DFT results

Calculations on atomic O adsorbed on fluorinated wurtzite ZnO(10-10), with 11.9 F per nm² (adsorbate density 0.75 nm^-2) with r²SCAN+rVV10 (remark: the surface is metastable, as it has a lower form; a bond of the surface opens) yield a shortest bond from adsorbate O to surface Zn of 1.98 Å and a shortest O(ads)–O(surf) bond of 1.51 Å.